Calculated properties

According to r²SCAN, an atomically thin sheet of Si3H (both in-plane lattice constants changed by -1%) has a calculated energy gap of 1.1 eV.